crystal & symmetry & case & method & remark & substitutional energy [eV] \\
\hline
Nb6CN5 & P-6m2 & Bi substituting for Nb (site 1 of 3), 1 in 24 & AM05 & doubtful: it includes the strain energy of another functional's geometry & 6.20 \\
La3Zn2 & I4/mmm & Hf substituting for La (13-fold site), 1 in 15 & optB88-vdW & doubtful: it includes the strain energy of another functional's geometry & 0.83 \\
NiRu3Sc2 & R-3m & Hf_Sc center, 1/8 substitution & r2SCAN+rVV10 & - & 0.08 \\
AuPd & C2/m & Cu_Au center, 1/18 substitution & GGA-PBEsol & - & 0.02 \\